Computed values

CsKNaLuF6 (I-4) was studied in r2SCAN+SOC (remark: doubtful: the cell and its end members may not have kept one structure), where its alloy formation enthalpy from the I4/m parent compounds K2NaLuF6 and Cs2NaLuF6 equals 11.37 meV per atom.